Simulation summary

Compound & Space group & System & Functional & Remark & Result \\
\hline
single Nb adatom supported on a MoSe$_{2}$ monolayer sheet & - & - & r2SCAN+rVV10 & - & shortest interatomic distance to Se at the top of the lowest hopping barrier 2.54 Å; saddle-point height over the outermost atom of the clean surface, lowest-energy hopping path 1.86 Å; q$_{Bader}$ at the saddle point of the easiest hop 0.68 e; abs(m$_{s}$) of the adatom from Hirshfeld partitioning, saddle point of the lowest-barrier hop 3.52 μ_B \\
bare monoclinic ZrO2(-111) & - & surface Zr atom (bonded to 6 O, and to N of the adsorbate; 1.0 Å below the adsorbate-free surface's top heavy atom; one of 3 alike) beside intact adsorbed ZrCp(NMe2)3, coverage 0.75 per nm² & HSE06 ΔSCF on r2SCAN+rVV10 geometries & its lab check passed, but had no case like this; its calibration, in a metal, may not carry over; less sure for a transition metal in a compound & BE(Zr 3d5/2) relative to E$_{vac}$ of the surface prior to adsorption (single-line experimental calibration) 186.75 eV \\
amorphous SiO$_{2}$ surface carrying 4.1 × 10¹⁴ OH/cm² & - & band of the skeletal bend at CH bonded to two C and Ru (mixed with the bend of CH bonded to two C and Ru; skeletal bend at Ru bonded to five C and two O; one mode per cell) at the reacting site before the step O-H* + O-Ru(C5H5)* → (O)2Ru* + CpH (earlier: RuCp2 binds at O-H and loses Cp as CpH), slab model with a cell area of 1.5 nm² & r2SCAN+rVV10 & such values missed their lab check in r2SCAN+rVV10; one small patch, and a learned potential made the glass & ν̃_harm 828 cm-1 \\
free-standing (001) slab of polar orthorhombic (Pca21) Hf$_{0.5}$Zr$_{0.5}$O$_{2}$ with 6 cation layers & - & polar axis c, Hf and Zr in alternate planes, 1×2 cell, with 2 × (OH⁻ added on the positive face and H⁺ added on the negative face), doped with 1 Y for Hf and 1 interstitial H per 53 Å² cell, dopants in the middle layers & LDA on r2SCAN+rVV10 geometries & not checked against measurements; sensitive to the arrangement of H; its sign can depend on which middle layer the dopants took & change in the vacuum level difference across the slab relative to the undoped slab (positively polarised face minus negatively polarised face) 0.20 eV \\
transition state of the gas-phase oxidative addition Ir(Me-amd)(CO)2 + CH3CH2I → Ir(Me-amd)(C2H5)I(CO)2 & - & singlet path; Me-amd: N,N'-dimethylacetamidinate & ωB97X-D3(BJ) & - & imaginary frequency magnitude 470 cm-1; total Hirshfeld charge of the reactant 1 fragment -0.04 e \\
isolated V⁰–Co⁰ atom pair & - & collision: head-on, energy: CM frame, electronic state: lowest found & scalar-relativistic CCSD(T) & not checked against measurements; a point of its curve is missing; less sure, as one determinant describes the pair poorly & r$_{min}$(E = 10 eV) 1.265 Å \\
amorphous Ga-Zn-O with Ga:Zn = 5:1 & - & Ga atom (bonded to 5 O; 3.45 Å from the defect) at an O vacancy with one H 2.1 Å away (charge -1; as H on metal; the missing O was bonded to 3 Ga; the metals nearest to the vacant site are Ga at 1.5 Å, Ga at 1.7 Å, Ga at 2.5 Å, Ga at 3.5 Å and Zn at 3.5 Å) & r2SCAN & such values missed their lab check; a learned potential made the glass; metals trap two of the electrons & ⁷¹Ga C_Q 10.7 MHz; quadrupolar asymmetry parameter η$_{Q}$ 0.84 \\
dimer-reconstructed Si(100)-(2×1) surface with each dimer atom capped by one H & - & etch step (*Si)SiBr3 + Br(g) → *Si• + SiBr4(g) (Br• breaking the last Si-Si back bond; once the site has reacted with 2 HBr), in-plane supercell area: 1.18 nm2 & transition-state theory on HSE06-D3(BJ)//r2SCAN+rVV10 & this method missed its lab check on barriers; a barrierless path may exist; its electronic state is in doubt; semilocal DFT tends to lower or remove radicals' barriers; the path was followed in a higher electronic state; without the halogen atom's spin-orbit coupling & log10 r (r in s⁻¹ per free site) from the gas phase at 1 Torr, 25 °C -4.1; log10 r (r in s⁻¹ per free site) from the gas phase at 1 Torr, 250 °C -0.7; log10 r (r in s⁻¹ per free site) from the gas phase at 1 Torr, 600 °C 1.2 \\
amorphous In-Zn oxide (In:Zn = 1:2) & - & O atom (bonded to 1 In and 3 Zn; 3.92 Å from the defect) at an O vacancy (charge +2; the missing O was bonded to 2 In and 2 Zn; nearest metals Zn at 2.2 Å, Zn at 2.7 Å, In at 2.8 Å, In at 3.0 Å and Zn at 3.1 Å) & r2SCAN & such values missed their lab check; a learned potential made the glass & ¹⁷O quadrupole coupling constant (C_Q) -2.68 MHz; quadrupolar asymmetry parameter η$_{Q}$ 0.32 \\
TiN(001)–amorphous HfO$_{2}$–TiN(001) junction & - & Ti atom (bonded to 1 H at 1.76 Å and 5 N at 2.03 to 2.15 Å; bonded to the added H; in the electrode's outer plane) at interstitial H (1.6 Å into the amorphous HfO2 from the electrode's outer plane) in a stack & r2SCAN ΔSCF & atoms' shifts narrowly missed their lab check; one small model of the interface; the stack has a lower, rebuilt form; includes a wider rearrangement of the stack; atoms move off their sites & Ti 2p3/2 XPS peak position in binding energy (E$_{F}$ = 0, calibrated to one measured peak) 454.90 eV; Ti 2p XPS chemical shift from the mean line of the electrode interior in the defect-free stack -0.28 eV \\
non-crystalline In–Ga–Zn oxide with [In]:[Ga]:[Zn] = 1:2:1 & - & O atom (bonded to 3 Ga at 1.88 to 1.95 Å), quenched structure 7, no defects & HSE06 on r2SCAN geometries & such values missed their lab check; a learned potential made the glass & ¹⁷O quadrupole coupling constant (C_Q) 6.59 MHz \\
gaseous Hhfac & - & name: hexafluoroacetylacetone (enol) & G0W0@ωB97X-D3(BJ)//ωB97X-D3(BJ) & - & binding energy of the occupied level numbered 13 from the HOMO, degenerate sets counted once 19.0 eV; binding energy of the occupied level numbered 14 from the HOMO, degenerate sets counted once 20.0 eV \\
ZB GaAs & - & Os$_{Ga}$, charge 0, spin 1/2, about C3v symmetry, nucleus: As with 4 Ga at 2.45 to 2.46 Å, 6.24 Å from the atom with the most spin, mean of 3 alike & DD-PBE0 on HSE06 geometries & sensitive to the k-mesh & quadrupole coupling constant e²qQ/h of ⁷⁵As 7.19 MHz; site spin magnetisation (Voronoi-cell integration) 0.020 electrons \\
amorphous In-Ga oxide (In:Ga = 2:1) & - & O atom (bonded to 2 In and 1 Ga; 3.77 Å from the defect) at interstitial H (charge -1; as a hydroxyl; nearest metals Ga at 2.5 Å, In at 2.5 Å, In at 2.9 Å, In at 2.9 Å and Ga at 2.9 Å) & r2SCAN & such values missed their lab check; a learned potential made the glass; metals trap two of the electrons, and in HSE06 such forms are almost never as stable as charge +1; includes a lasting rearrangement of the glass & ¹⁷O quadrupole coupling constant (C_Q) 5.07 MHz; quadrupolar asymmetry parameter η$_{Q}$ 0.47 \\
ZrHfO$_{4}$ & Pc, #7 & (N$_{O}$–Y$_{Zr}$) defect complex, polar orthorhombic phase, Hf and Zr in alternate (001) planes, charge +3, spin 1/2, on the O site with 1 Hf and 2 Zr at a mean 2.11 Å, about C1 symmetry, nucleus: O with 2 Hf at 2.13 to 2.23 Å and 2 Zr at 2.15 to 2.36 Å, 2.54 Å from the atom with the most spin & HSE06 & - & principal component of A(¹⁷O) with the smallest absolute value -2.11 MHz; principal component of A(¹⁷O) with the second-largest magnitude -2.13 MHz; oxygen-17 hyperfine interaction tensor eigenvalue farthest from zero -11.6 MHz; core-polarisation term of the isotropic ¹⁷O HFCC 2.23 MHz \\
MnCl$_{2}$ bulk & R-3m & etch reaction MnCl2(s) + SMe2(g) → MnCl2(SMe2)(g) & HSE06-D3(BJ)//r2SCAN+rVV10 & only r2SCAN+rVV10 has a lab check's verdict & net reaction energy per atom removed 1.47 eV \\